First-principles data

Calculations on Sc2Ga3N5 (Pm) with r²SCAN yield a calculated band gap Eg of 2.42 eV.

With HSE06, we obtain for Ga27As25N2 (P1) a calculated band gap Eg of 0.85 eV.

With r2SCAN+rVV10, we obtain for Ge5C2F2 (Cmcm) a calculated band gap Eg of 0.00 eV.

Calculations on ZnGeF4 (Cc) with r²SCAN yield a calculated band gap Eg of 3.99 eV.

Calculations on Be13C5N2 (I-4m2) with HSE06 yield a calculated band gap Eg of 2.25 eV.

With DD-r2SCANH with spin-orbit coupling, we obtain for InPaO4 (P21212) a calculated band gap Eg of 5.15 eV.

Calculations on Li3NbO3 (R3) (spin polarisation off) with r²SCAN yield a calculated band gap Eg of 0.00 eV.

Calculations on PdV2S6 (P-31m) with r²SCAN yield a calculated band gap Eg of 0.00 eV.